Computed values

Task: estimate the r²SCAN+rVV10 result for SrLa2Se3 in Immm.
Answer: σ<sub>abs</sub>/V for a small spherical nanoparticle in water at λ = 400–700 nm 18 μm²/μm³ and σ<sub>abs</sub>/V for a small spherical nanoparticle in water at λ = 700–1350 nm 29 μm²/μm³